Calculated properties

Within binary-encounter-Bethe (BEB) theory on G0W0 levels//ωB97X-D3(BJ), gaseous AlHMe2 (name: hydridodimethylaluminium (DMAH)) (remark: not checked against measurements) is found to have a total electron ionization cross section at 12 eV of 0.418 Å², a total electron ionization cross section at 15 eV of 1.61 Å², a total electron ionization cross section at 20 eV of 4.28 Å², a total electron ionization cross section at 30 eV of 7.69 Å², a total electron ionization cross section at 50 eV of 10.0 Å² and a total electron ionization cross section at 70 eV of 10.3 Å².
Within binary-encounter-Bethe (BEB) theory on G0W0 levels//ωB97X-D3(BJ), gaseous Si(CH2SiMe3)F3 (name: trifluoro(trimethylsilylmethyl)silane) (remark: not checked against measurements) is found to have a total electron ionization cross section at 12 eV of 0.235 Å², a total electron ionization cross section at 15 eV of 1.52 Å², a total electron ionization cross section at 20 eV of 5.74 Å², a total electron ionization cross section at 30 eV of 12.6 Å², a total electron ionization cross section at 50 eV of 18.7 Å² and a total electron ionization cross section at 70 eV of 20.3 Å².